We ran DFT (PBE) on a neutral S-on-Se antisite in WMoS3Se in P3m1 (24-atom cell, from the pure elements) (remark: doubtful: it includes the strain energy of another functional's geometry) and found that its E_form is -0.43 eV.